Calculated properties

Task: estimate the DFT-PBEsol result for a sheet of Bi2InSbS6.
Answer: mean electron effective mass 0.19 electron masses

Task: estimate the DFT-PBE result for H4MnO2BrCl (Cm) (+0.5% uniaxial strain along [010]) (remark: doubtful).
Answer: mean electron effective mass 2.57 electron masses

Task: estimate the DFT (LDA) result for ordered Cd0.5Zn0.5SnO2 (P4mm).
Answer: mean electron effective mass 0.45 electron masses

Q: What does DFT-r2SCAN give for TaNbO5 (P2/m) (remark: doubtful)?
A: The mean electron effective mass is 0.71 electron masses.

Task: estimate the PBE+D3(BJ) result for ordered In0.75Ga0.25Te0.5Se0.5 (P3m1) (remark: doubtful: the gap is so narrow that the bands may be inverted).
Answer: mean electron effective mass 0.05 electron masses

Task: estimate the DFT-PBE result for Ba2Hf2O5S (Pmmm).
Answer: mean electron effective mass 0.43 electron masses

Q: What does rVV10 give for SnSe (Cmcm) (uniaxial strain ε = -1% along [100])?
A: The mean electron effective mass is 0.23 electron masses.

Task: estimate the DFT-r2SCAN result for WMoO6 (Cmm2) (+1.5% uniaxial strain along [001]) (remark: doubtful).
Answer: mean electron effective mass 0.40 electron masses

Task: estimate the TPSS result for ScPb2TaO6 (Amm2).
Answer: mean electron effective mass 0.78 electron masses

Q: What does SCAN give for K4ZnP2 (R-3m) (sheared by +1.5% between the [0001] and [1-100] axes)?
A: The mean electron effective mass is 0.29 electron masses.

Q: What does LAK give for YLuAl2O6 (P2_1/c)?
A: The mean electron effective mass is 0.43 electron masses.

Task: estimate the DFT-PBEsol result for SC16 AlAs.
Answer: mean electron effective mass 0.04 electron masses
In the lab, AlAs (zincblende, F-43m) shows an electron mass of 0.35 m_e (300 K).

Task: estimate the PBE+D3(BJ) result for Zn2AsBr (P2) (ε_biax = +1.6% in the (001) plane, all other strains zero).
Answer: mean electron effective mass 0.09 electron masses

Task: estimate the MS2 result for Cd2Be2S3Se (Pmm2).
Answer: mean electron effective mass 0.24 electron masses

Q: What does PBE+rVV10L give for ordered Cd0.5Zn0.5PtF6 (P-1) (-3% isotropic strain within the (001) plane) (remark: doubtful)?
A: The mean electron effective mass is 2.44 electron masses.

Task: estimate the DFT-PBE result for a sheet of Bi4S3Te3 (+1% uniaxial strain in its plane, at right angles to a shortest lattice vector).
Answer: mean electron effective mass 0.12 electron masses

Task: estimate the DFT (LDA) result for matlockite PbFCl (+3% isotropic strain within the (001) plane).
Answer: mean electron effective mass 0.43 electron masses

Task: estimate the DFT-PBE result for ordered Sc0.2Ga0.4Al0.4N (P1).
Answer: mean electron effective mass 0.41 electron masses

Q: What does DFT (LDA) give for YSc2Al3N6 (C2/m) (-2% biaxial strain in the (001) plane)?
A: The mean electron effective mass is 0.33 electron masses.

Q: What does DFT-PBEsol give for ordered Cd0.5Zn0.5Te (P-4m2) (+1.2% isotropic strain within the (110) plane)?
A: The mean electron effective mass is 0.07 electron masses.

Task: estimate the GLLB-SC result for InGa2Al3P6 (Pm) (+1.5% isotropic strain within the (010) plane) (remark: doubtful).
Answer: mean electron effective mass 0.40 electron masses

Task: estimate the rev-vdW-DF2 result for BePb4SSe4 (I4mm).
Answer: mean electron effective mass 0.35 electron masses

Task: estimate the mBJ result for RbTcO4 (I4_1/a) (at a pressure of 3 GPa).
Answer: mean electron effective mass 4.03 electron masses

Task: estimate the DFT-PBEsol result for LiCuIn2Te4 (I-4).
Answer: mean electron effective mass 0.08 electron masses